We ran r2SCAN+rVV10 on glassy IWO (In:W = 90:10) (remark: a learned potential made the glass; this method failed its lab check; its conductivities tend to be low) and found that its thermal conductivity (Allen-Feldman, 300 K) is 0.745 W/(m·K) and its α(300 K) is 0.304 mm²/s.

We ran r2SCAN+rVV10 on glassy indium-germanium-antimony-selenium (10 at.% In, 21 at.% Ge, 29 at.% Sb and 40 at.% Se) (remark: a learned potential made the glass; this method failed its lab check; its conductivities tend to be low) and found that its thermal conductivity (Allen-Feldman, 300 K) is 0.177 W/(m·K) and its α(300 K) is 0.126 mm²/s.